{"compound": "clean W(110)", "system": "reaction Mo(cht)(CO)3 → C10H7MoO3* + H* (by C-H scission; Mo(cht)(CO)3 = tricarbonyl(cycloheptatriene)molybdenum) at a full inhibitor layer of bis(dimethylamino)dimethylsilane (bound by SiMe2(NMe2)2 → SiC4H12N* + C2H6N*; 1.3 per nm²), less one molecule per cell,, surface cell area 1.48 nm², p = 10 Pa", "method": "transition-state theory on r2SCAN+rVV10", "remark": "not checked against measurements; assumes that the H is carried off; with estimated vibrations", "log10 of net reaction events per site per second at 150 °C, disregarding competing reactions": 4.1, "log10 of net reaction events per site per second at 250 °C, disregarding competing reactions": 4.1, "log10 of net reaction events per site per second at 350 °C, disregarding competing reactions": 4.1}